Q: What does r²SCAN give for a (101)-oriented monoclinic Ga₁₆AlSn₇O₃₉F surface [Pm, #6]?
A: The E_surf is 1.02 J m⁻².

Task: estimate the vdW-DF3-opt2 result for rhombohedral Ca₃Sb₂Br₆ [R3̄m, #166].
Answer: formation energy per atom -1.69 eV per atom

Task: estimate the HSE06 result for orthorhombic Cd₂TeSe [Cmmm, #65].
Answer: formation energy per atom -0.63 eV per atom

Q: What does r²SCAN give for hexagonal CsNa₂SrPd₆B₂ [P6/mmm, #191] (face: (0 0 1))?
A: The mean specific surface energy of the Wulff polyhedron is 0.52 J m⁻², the fraction of the Wulff shape covered by the predominant {hkl} family is 55 %, the flatness of the Wulff polyhedron is 2.38, the elongation of the Wulff polyhedron is 1, the degree of sphericity of the equilibrium crystal habit is 0.77 and the formation energy E_f of 5 nm NPs is -0.250 eV per atom.

Q: What does evGW0 from r2SCAN give for monoclinic HgZn₂Si₃As₆ [C2, #5]?
A: The minimum vertical QP gap in eigenvalue-only self-consistent GW with fixed W (evGW0) is 1.61 eV.

Q: What does r2SCAN+rVV10 give for CuAu-ordered CuInTe₂ (face: (0 0 1))?
A: The mean specific surface energy of the Wulff polyhedron is 0.48 J m⁻², the flatness of the Wulff polyhedron is 1.36, the elongation of the Wulff polyhedron is 1, the degree of sphericity of the equilibrium crystal habit is 0.91, the formation energy E_f of 5 nm NPs is -0.212 eV per atom and the area fraction of {001} facets in the Wulff shape is 15 %.

Q: What does r²SCAN give for orthorhombic TiAlGe [Cmcm, #63]?
A: The cell volume per atom is 15.7 Å^3/atom.

Q: What does G₀W₀@r2SCAN give for SbO(AsO4) [P212121]?
A: The bandgap calculated with G0W0 is 5.04 eV.

Q: What does r²SCAN give for YNiSi [Pnma]?
A: The modulus of rigidity is 66 GPa and the E-modulus is 167 GPa.

Task: estimate the r²SCAN result for K3Si2C12 [P-3m1].
Answer: modulus of rigidity 56 GPa and E-modulus 137 GPa

Task: estimate the r²SCAN result for Mg8Rh4BeB23 [Pm].
Answer: cell volume per atom 9.4 Å^3/atom

Q: What does r²SCAN give for a (101̄2)-oriented hexagonal Ti₃GeN₂ surface [P6₃/mmc, #194]?
A: The electron work function is 3.52 eV.

Task: estimate the r²SCAN result for tetragonal Zr₃TiO₈ [I4̄2m, #121].
Answer: mass density 5.61 g/cc, energy relative to the most stable decomposition products 22 meV atom⁻¹ and cohesive energy 7.32 eV per atom

Q: What does r²SCAN give for tetragonal Cu₂MoO₄ [I4̄, #82]?
A: The calculated band gap is 0.91 eV.

Q: What does r²SCAN give for CaZn7Co15GaS32 [R3m]?
A: The mass density is 4.55 g/cc, the energy relative to the most stable decomposition products is 52 meV atom⁻¹ and the cohesive energy is 3.89 eV per atom.

Q: What does r²SCAN give for orthorhombic MgMnAuTe₆ [Pca2₁, #29]?
A: The incompressibility is 44 GPa.

Q: What does r2SCAN, against HSE06's band edges give for Al incorporated on the Si sublattice in orthorhombic RaGeSi₅N₈ [Pmn2₁, #31]?
A: The acceptor energy level E_A measured from the top of the valence band is 1.00 eV and the depth of the deepest CTL from the closest band edge is 1.00 eV.

Q: What does r2SCAN+rVV10 give for rhombohedral W₃Te₄ [R3̄, #148]?
A: The cell volume per atom is 25.7 Å^3/atom.

Q: What does r²SCAN give for a (101̄)-oriented triclinic La₈Sc₈SbAsSe₂₀Br₂ surface [P1, #1]?
A: The E_surf is 0.57 J m⁻².

Q: What does HSE06 give for monoclinic Sr₂SnO₃ [P2₁/c, #14]?
A: The calculated band gap is 2.78 eV.

Q: What does r²SCAN give for monoclinic V₈C₃O [P2, #3]?
A: The calculated band gap is 0.00 eV.

Task: estimate the r2SCAN+rVV10 result for cubic KBiO₃ [Pn3̄, #201].
Answer: mass density 5.91 g/cc, energy relative to the most stable decomposition products -36 meV atom⁻¹ and cohesive energy 3.71 eV per atom

Task: estimate the r²SCAN result for a (101̄7)-oriented rhombohedral CsInO₂ surface [R3̄m, #166] (remark: perhaps lowered by a distortion).
Answer: E_surf 0.24 J m⁻²

Task: estimate the r2SCAN+rVV10 result for tetragonal Tb₅Ag₂Sb [I4/mcm, #140].
Answer: bulk resistivity times mean free path, ρ_0λ 25.5 10⁻¹⁶ Ω m², resistivity times electron mean free path along the axis where the product is smallest 25.1 10⁻¹⁶ Ω m², ρ_0λ along the worst transport axis 26.3 10⁻¹⁶ Ω m² and net transport spin polarization along the majority-spin direction 0.00 %